formula & system & method & remark & result \\
\hline
clean 2×1-reconstructed Si(001) surface & band of the Ge-Si stretch of SiH2 bonded to Ge and Si (mixed with the rock of SiH2 bonded to Ge and Si; rock of SiH3 bonded to Si; 2 modes per cell) at the reacting site after the step Si2H6(g) → Si2H5* + H* (at neighbouring atoms of two dimers in one row (bare Si and bare Ge)), 2.4 nm² cell & rev-vdW-DF2 & not checked against measurements; the product may have lower forms & IR intensity per cell with the field normal to the surface 0.3 km/mol \\
AlN (wurtzite), Li content 4.17% and Si content 8.33% of cation sites & stress-free, one quasi-random Al42Si4Li2N48 cell & DFT-LDA & the same calculation in r2SCAN+rVV10 missed its lab check & kt² 7.9 % \\